| Formula | Theory | Remark | Thermochemical threshold energy at 0 K [eV] |
|---|---|---|---|
| gas-phase ion-pair formation e⁻ + AsH(NEtMe)2 → As(NEtMe)2⁺ + H⁻ + e⁻ | B2GP-PLYP-D3(BJ)//ωB97X-D3(BJ) | not checked against measurements | 7.86 |